DFT results

[a mean-field microkinetic model on RPBE//rev-vdW-DF2 (worse than guessing on published processes)] Ru thermal ALD process Ru(EtCp)2/H₂O on Ru(101̄5), doses: 10 Pa for 2 s then 100 Pa for 10 s, with 5 s purges (remark: this model missed its lab check; every site acts as a step edge in the model; the precursor already loosens a ligand as it lands; the model has no sink for the precursor's carbon, so any that stays limits growth): lower limit of the ALD temperature window (scanned from 50 to 400 °C) = 400 °C
[a mean-field microkinetic model on r²SCAN+rVV10//rev-vdW-DF2 (worse than guessing on published processes)] Rh thermal ALD process [RhCl(PF₃)₂]2/(CH₃)₂NNH₂ on Rh(111), doses: 10 Pa for 2 s then 100 Pa for 10 s, with 5 s purges (remark: this model missed its lab check; the slab's lower magnetic state isn't used; near this end, the cycles swing, perhaps falsely, and their mean is taken): lower limit of the ALD temperature window (scanned from 50 to 400 °C) = 200 °C, upper temperature limit of the ALD window (scanned from 50 to 400 °C) = 225 °C
[a mean-field microkinetic model on rev-vdW-DF2 (worse than guessing on published processes)] thermal atomic layer deposition of Ir by sequential exposure of Ir(111) to (η⁵-C₅H₄Et)Ir(η⁴-1,3-C₆H₈) and O₂, doses: 10 Pa for 2 s then 100 Pa for 10 s, with 5 s purges, chd: 1,3-cyclohexadiene (remark: this model missed its lab check; the model has no sink for the precursor's carbon, so any that stays limits growth; rests on which adsorbates are assumed to crowd each other; the precursor may go on decomposing, so the real window may end far lower; the film may be impure): lower limit of the ALD temperature window (scanned from 50 to 400 °C) = 275 °C